At the r²SCAN+rVV10 level, tetragonal zinc gallium aluminum selenide (ZnGaAlSe4) [I-4, No. 82] shows an E_form of -0.87 eV/atom. According to PBE, BaPt [Pm-3m] has an E_form of -0.68 eV/atom. At the r²SCAN level, tetragonal Ta-Os compound Ta2Os [P4/nmm, No. 129] shows an E_form of -0.06 eV/atom. According to r²SCAN+rVV10, PoOCl2 [P21/m] has an E_form of -1.05 eV/atom. According to r²SCAN, rhombohedral titanium niobium nitride (TiNbN2) [R-3m, No. 166] has an E_form of -1.54 eV/atom. At the r²SCAN+rVV10 level, CuTaN2 [P63/mmc] shows an E_form of -0.73 eV/atom. At the r²SCAN level, orthorhombic Pd-Ga compound Pd5Ga3 [Pbam, No. 55] shows an E_form of -0.63 eV/atom. According to r²SCAN, Pb2MgUO6 [P21/c] has an E_form of -2.42 eV/atom. According to r²SCAN, carbon dioxide-V has an E_form of -0.95 eV/atom. At the r²SCAN level, LaAl3C3 [Pm-3n] shows an E_form of -0.17 eV/atom. According to r²SCAN, tetragonal ThPoO [P4/nmm, No. 129] has an E_form of -2.74 eV/atom. According to r²SCAN, orthorhombic barium zinc oxysulfide [Cmcm, No. 63] has an E_form of -2.05 eV/atom. According to r²SCAN, CaNH [P4/nmm] has an E_form of -0.79 eV/atom. At the r²SCAN level, hexagonal potassium zirconium selenide (KZr4Se5) [P6_3/mmc, No. 194] shows an E_form of -1.53 eV/atom. At the r²SCAN level, orthorhombic Ba-Ir-Ga compound Ba2IrGa [Pmmn, No. 59] shows an E_form of -0.42 eV/atom. According to r²SCAN, trigonal vanadium zinc gallium nitride (V2ZnGaN) [P3m1, No. 156] (without spin polarization) has an E_form of -0.61 eV/atom. At the r²SCAN+rVV10 level, rhombohedral strontium bismuth iodide (Sr2BiI) [R-3m, No. 166] shows an E_form of -1.47 eV/atom. According to r²SCAN, monoclinic sodium aluminum hydride (Na2AlH5) [C2/c, No. 15] has an E_form of -0.22 eV/atom. According to r²SCAN, hexagonal Zr-Ru-Cu-Sn compound Zr3Ru2CuSn3 [P-62m, No. 189] has an E_form of -0.48 eV/atom. At the r²SCAN+rVV10 level, orthorhombic thorium ruthenium tin germanide (Th2RuSnGe2) [Imm2, No. 44] shows an E_form of -0.62 eV/atom. At the r²SCAN level, triclinic cesium cadmium oxide (Cs10Cd2O7) [P-1, No. 2] shows an E_form of -1.18 eV/atom. At the r²SCAN level, orthorhombic zirconium copper germanide (Zr3Cu4Ge4) [Immm, No. 71] shows an E_form of -0.53 eV/atom. According to r²SCAN+rVV10, rhombohedral niobium rhenium oxide (NbReO6) [R3, No. 146] has an E_form of -2.19 eV/atom. At the r²SCAN+rVV10 level, Zr2Ga3Te [Cmcm] shows an E_form of -0.64 eV/atom. According to r²SCAN, orthorhombic terbium nickel arsenide (TbNi2As2) [Pnma, No. 62] (without spin polarization) has an E_form of -0.88 eV/atom. According to r²SCAN+rVV10, tetragonal CaCdClF3 [P4/nmm, No. 129] has an E_form of -3.10 eV/atom. According to r²SCAN, rhombohedral strontium mercury oxide (SrHgO2) [R-3m, No. 166] has an E_form of -1.85 eV/atom. Experiment gives BiPO4 (monoclinic, P21/c) a formation enthalpy of -1173 kJ/mol. At the r²SCAN level, high-temperature monoclinic bismuth orthophosphate shows an E_form of -2.09 eV/atom. At the r²SCAN level, hexagonal praseodymium nickel antimonide (PrNiSb) [P6_3/mmc, No. 194] shows an E_form of -0.92 eV/atom. At the r²SCAN+rVV10 level, monoclinic TlPb2Cl4F3 [C2/m, No. 12] shows an E_form of -1.68 eV/atom. According to r²SCAN, monoclinic Hf8Cu16Si16H [Cm, No. 8] (without spin polarization) has an E_form of -0.35 eV/atom. At the r²SCAN level, Ba2LuIn3O8 [Pmc21] shows an E_form of -2.51 eV/atom.